[PET-OMat-S (machine-learned potential)] Zn5HgS6 (space group P3m1, #156): single-crystal elastic constant C44 = 26.98 GPa, VRH Poisson's ratio = 0.300, longitudinal sound velocity vl (polycrystalline) = 4.735 km s⁻¹, shear sound speed (polycrystalline) = 2.529 km s⁻¹, θD from the mean sound velocity = 303.8 K
[PET-MAD-S 1.6 (machine-learned potential)] Hf4CN2 (space group I4/mmm, #139): single-crystal elastic constant C44 = 142.9 GPa, VRH Poisson's ratio = 0.193, longitudinal sound velocity vl (polycrystalline) = 5.413 km s⁻¹, shear sound speed (polycrystalline) = 3.337 km s⁻¹, θD from the mean sound velocity = 460.1 K